DFT-r2SCAN predicts that HfIr$_3$Rh$_3$As$_4$ (No. 38) ((100)-plane biaxial strain: +2%, cell clamped out of plane) has a DOS near E$_F$ (about ±0.4 eV) of 0.500 states/eV per atom.